| Formula | Symmetry | System | Method | Remark | Result | measured |
|---|---|---|---|---|---|---|
| Mg2CdHg2Te5 | R3m | - | HISS | - | computed smallest direct gap 1.228 eV; hole mass (harmonic mean over directions) 0.223 m_e | - |
| SbInSe<sub>2</sub> | Cm, monoclinic | - | DFT-HSE06 | - | computed band gap 0.70 eV | - |
| ordered Mg<sub>0.4</sub>Cd<sub>0.6</sub>S | R3m, rhombohedral | - | r2SCAN+rVV10 | - | computed band gap 2.09 eV | - |
| ordered Ga<sub>0.625</sub>In<sub>0.375</sub>Sb | P3m1, trigonal | - | DFT-PBEsol | - | elastic constant C44 20.15 GPa; Poisson's ratio (Hill average) 0.280; Vickers hardness (empirical estimate) 3.667 GPa; longitudinal speed of sound in a polycrystal 3.760 km/s; transverse speed of sound in a polycrystal 2.079 km/s; elastic Debye temperature 220.0 K | - |
| Cd<sub>5</sub>HgSe<sub>4</sub>Te<sub>2</sub> | P3m1, trigonal | - | DFT-HSE06 | - | computed smallest direct gap 0.555 eV | - |
| FeRu3Pt8 | C2/m | - | DFT-PBEsol | not the ground state | longitudinal speed of sound in a polycrystal 4.951 km/s; transverse speed of sound in a polycrystal 2.598 km/s; elastic Debye temperature 355.9 K | - |
| MgLa<sub>2</sub>YN | P4/mmm, tetragonal | - | SevenNet-l3i5 (machine-learned potential) | without LO-TO splitting | highest zone-center phonon frequency 256 cm-1 | - |
| reidite (ZrSiO4) | I41/a | at 15 GPa | SCAN+rVV10 | - | computed smallest direct gap 5.024 eV | - |
| Cu<sub>4</sub>Si | Im-3m, cubic | - | DFT-PBEsol | - | formation energy 0.27 eV/atom | - |
| MgCdZn<sub>3</sub>Se<sub>5</sub> | R3m, rhombohedral | - | DFT-r2SCAN | - | volume 24.6 Å³/atom | - |
| PbCdSn2Te4 | P2/m | -2.4% uniaxial strain along [001] | DFT-r2SCAN | - | longest distance from Te to its first shell of neighbours 3.221 Å; mean transverse strain 0.814 % | - |
| Zn<sub>5</sub>Si | P-62m, hexagonal | - | DFT-r2SCAN | - | formation energy 0.19 eV/atom | - |
| ZrNbGe<sub>2</sub>Sb<sub>2</sub> | P4mm, tetragonal | -3% (001) biaxial strain, out-of-plane dimension fixed | rev-vdW-DF2 | - | computed band gap 0.00 eV | - |
| B2 RhIn | - | (110)-plane biaxial strain: +0.8% | WC | - | density of states within about 0.2 eV of the Fermi level 0.621 states/eV per atom; mean Fermi velocity 3.965 10⁵ m/s | - |
| TiTaGaC | P-3m1, trigonal | (0001)-plane biaxial strain: -1.5% | DFT-HSE06 | - | volume 13.5 Å³/atom | - |
| CsMg<sub>4</sub>Sb<sub>3</sub> | P4/mmm, tetragonal | under 2 GPa pressure | GW (G0W0@HSE06) | - | computed smallest direct gap 1.605 eV | - |
| BaAg2SiS3Se | P1 | - | revTPSS | - | mean electron effective mass 0.25 m_e | - |
| TaWTiC<sub>3</sub> | R3, rhombohedral | - | DFT-PBEsol | - | bulk modulus 301 GPa | - |
| GaAl5P5As | Cm | - | DFT-r2SCAN | - | shortest distance from Al to its first shell of neighbours 2.366 Å; longest distance from Al to its first shell of neighbours 2.435 Å | - |
| GaPOS<sub>3</sub> | P1, triclinic | uniaxial ε_[001] = +2.4%, ε<sub>⊥</sub> = 0 | evGW@r2SCAN | - | computed band gap 5.44 eV | - |
| PbHfO<sub>3</sub> | R-3, rhombohedral | - | DFT-r2SCAN | - | formation energy -2.73 eV/atom | - |
| Mg3N2 | P63/mmc | +3% biaxial strain in the (0001) plane, other dimensions held | DFT-HSE06 | - | computed smallest direct gap 2.273 eV | unstrained Mg3N2 (anti-bixbyite, Ia-3): band gap 2.8 eV |
| ZrTi2SSe5 | Cm | - | r2SCAN+D3(BJ) | - | highest zone-centre vibration of the computed cell 322.8 cm⁻¹ | - |
| SrMgBeN<sub>2</sub> | I4mm, tetragonal | - | DFT-r2SCAN | - | mean electron effective mass 0.22 m_e | - |
| BaPtAu<sub>4</sub> | Cmmm, orthorhombic | under 4 GPa pressure | DFT-r2SCAN | without LO-TO splitting | highest zone-center phonon frequency 186 cm-1 | - |
| ordered PtSe<sub>0.75</sub>S<sub>1.25</sub> | Pm, monoclinic | - | BEEF-vdW | doubtful: it relaxed to a cell whose proportions differ from the given one's by over 8% | mean electron effective mass 0.38 m_e | - |
| ordered BeS<sub>0.5</sub>Se<sub>0.5</sub> | P-4m2, tetragonal | under 8 GPa pressure | DFT-HSE06 | - | computed band gap 3.18 eV | - |
| Ta<sub>2</sub>MoSi<sub>6</sub> | C222, orthorhombic | - | TPSS | - | formation energy -0.53 eV/atom | - |
| Ti2Mo2S5Te3 | P3m1 | +1.5% uniaxial strain along [1-100] | rVV10 | - | lowest optical phonon at the zone centre (negative if imaginary) 13.51 cm⁻¹ | - |
| orthorhombic SnS | Pnma, orthorhombic | +2.4% (010) biaxial strain, out-of-plane dimension fixed | vdW-DF-cx | doubtful: it relaxed to a cell whose proportions differ from the given one's by over 8% | energy relative to the unstrained cell 6.149 meV/atom; mean in-plane stress, positive in tension 1.614 GPa | - |
| Sc3RhNi2 | P4/mmm | - | vdW-DF | - | density of states within about 0.2 eV of the Fermi level 0.632 states/eV per atom | - |
| KCO<sub>2</sub>H | Cmcm, orthorhombic | - | DFT-HSE06 | - | computed smallest direct gap 6.034 eV | - |